| Formula | Space group | Functional | Average volume per atom [Å3/atom] |
|---|---|---|---|
| MgCd2HgTe4 | P-42m | HSE06 | 34.9 |
| Zr4RuRh | P4/mmm | r²SCAN+SOC | 19.1 |